DFT results

| Formula | Symmetry | Case | Method | Remark | Result |
|---|---|---|---|---|---|
| Mg4Ta3MnN8 | R-3m | - | HSEsol | - | largest on-site spin moment 4.226 Bohr magnetons |
| Ag2B2MnO6 | R-3 | - | vdW-DF-cx | - | largest on-site spin moment 2.637 Bohr magnetons |
| Ca3FeN3 | Cmcm | (0 0 1) face, 12.4 Å film | r2SCAN | - | largest on-site spin moment 2.322 Bohr magnetons |
| HgMnO3 | R-3 | - | r2SCAN | - | largest on-site spin moment 2.614 Bohr magnetons |
| Ruddlesden–Popper NaPrTiO4 | - | - | r2SCAN | - | largest on-site spin moment 1.905 Bohr magnetons |
| Gd2V2O7 | P-1 | - | PBEsol | not the ground state | largest on-site spin moment 6.862 Bohr magnetons |
| Cu2Ti3O8 | C2/m | - | WC | not the ground state; doubtful | largest on-site spin moment 0.021 Bohr magnetons |
| Cs2NaCrF6 | Fm-3m | - | HSEsol | - | largest on-site spin moment 2.591 Bohr magnetons |
| Sr3HfFeRuO9 | P3m1 | - | HSE06 | - | largest on-site spin moment 1.990 Bohr magnetons |
| tetragonal ADA (H6AsNO4) | - | tungsten-on-arsenic substitution (WAs), 1 in 4 | LDA | doubtful: the cell's symmetry or starting geometry may have kept it from a lower structure | largest on-site spin moment 0.001 Bohr magnetons |
| CaCoF4 | I4_1/a | (1 0 1) face, 9.4 Å film | PBEsol | - | largest on-site spin moment 2.589 Bohr magnetons |
| BaYb2NiO5 | Immm | - | r2SCAN | 4f moments left out | largest on-site spin moment 1.640 Bohr magnetons |
| V2TiO5 | Cmcm | (0 0 1) face, 4.9 Å film | r2SCAN | doubtful: the result may have an error that comes from the set-up or the analysis | largest on-site spin moment 1.430 Bohr magnetons |
| VTe4 | - | two-dimensional crystal | PBEsol | doubtful: the moment doesn't fit the electron count, so bands are partly filled on this k-mesh | largest on-site spin moment 1.235 Bohr magnetons |
| Ca3EuP2Br2 | Pm | - | r2SCAN | - | largest on-site spin moment 6.554 Bohr magnetons; E_mix (ref. Eu2PBr and Ca2PBr, both R-3m) 7.207 meV/atom |
| SrTlSCl | R3m | N substituting for S, 1 in 7 | PBEsol+SOC | doubtful: differences from other cells or methods may come from unequal k-meshes, smearings or other settings | largest on-site spin moment 0.493 Bohr magnetons |